First-principles data

We ran r2SCAN on Ti2SSe3 (space group P3m1, #156) (remark: doubtful: it includes the strain energy of another functional's geometry) and found that its formation energy per atom is -1.3 eV/atom.
In the lab, K2PdBr4 (P4/mmm) shows a formation enthalpy of -908.8 kJ/mol. When potassium tetrabromopalladate (space group P4/mmm, #123) is calculated with PBEsol, the formation energy per atom is -1.3 eV/atom.
When Si2CGe (space group P-4m2, #115) is calculated with MS2 (remark: doubtful: it includes the strain energy of another functional's geometry), the formation energy per atom is 0.4 eV/atom.
We ran LDA on La3Zr3In2C2 (space group P-4m2, #115) (remark: doubtful: it includes the strain energy of another functional's geometry) and found that its formation energy per atom is -0.3 eV/atom.